* Sr3Zn in P4/mmm, +3% biaxial strain in the (001) plane: SCAN density of states within about 0.2 eV of the Fermi level 0.980 states/eV per atom, mean Fermi velocity 3.433 10⁵ m/s
* CeSc2In3 in P4/mmm: PBEsol density of states within about 0.2 eV of the Fermi level 1.622 states/eV per atom, shear modulus (Hill average) 36.12 GPa, Young's modulus (Hill average) 92.14 GPa, elastic constant C11 89.44 GPa, elastic constant C12 43.79 GPa, elastic constant C13 66.03 GPa
* AcAgTeO6 in P312: r2SCAN (remark: doubtful: a missing or small moment may come from starting with too little spin, or none) density of states within about 0.2 eV of the Fermi level 0.895 states/eV per atom
* Mg4Co in Ibam: HSE12 density of states within about 0.2 eV of the Fermi level 0.308 states/eV per atom, spin polarisation near the Fermi level -9.80 %, largest spin moment on one atom 1.750 μB
* Co₂Ni₂SnU in Imm2: AM05 (remark: doubtful: the average over energy may be far from the value at the Fermi level itself, and can even change the other way) density of states within about 0.2 eV of the Fermi level 1.178 states/eV per atom
* SiY₂Zn in P4/mmm: PBEsol+SOC (remark: doubtful) density of states within about 0.2 eV of the Fermi level 0.468 states/eV per atom
* BaPdSb₂ in Cmcm: r2SCAN+SOC (remark: doubtful) density of states within about 0.2 eV of the Fermi level 0.305 states/eV per atom
* AsCuHfSi in P4/nmm: PBEsol density of states within about 0.2 eV of the Fermi level 0.178 states/eV per atom
* TaWIr6 in P-6m2: PBEsol density of states within about 0.2 eV of the Fermi level 0.451 states/eV per atom
* CoNiZr in Cmcm, same cell size and shape as TaCoNi: r2SCAN density of states within about 0.2 eV of the Fermi level 0.730 states/eV per atom, shear modulus (Hill average) 72.09 GPa, Young's modulus (Hill average) 198.1 GPa, Poisson's ratio (Hill average) 0.374, longitudinal speed of sound in a polycrystal 6.281 km/s, transverse speed of sound in a polycrystal 2.818 km/s
* MnBi2O6 in P-31m: PBEsol+U density of states within about 0.2 eV of the Fermi level 0.363 states/eV per atom, spin polarisation near the Fermi level -9.76 %, largest spin moment on one atom 3.387 μB
* In₂ScZn in P4/mmm: optPBE-vdW density of states within about 0.2 eV of the Fermi level 0.363 states/eV per atom, mean Fermi velocity 7.293 10⁵ m/s